When a surface Pt atom (bonded to 9 Pt, and to 2 C of the adsorbate; 0.1 Å above the adsorbate-free surface's top heavy atom; one of 2 alike) beside intact adsorbed pyridine on clean (111) surface of platinum (adsorbed at a surface density of 0.94 × 10¹⁴ per cm²) is calculated with r2SCAN on r2SCAN+rVV10 geometries, the Bader charge of Pt (ground state) is 0.04 e and the Bader charge of Pt (with the core hole, counting its charge) is 0.09 e.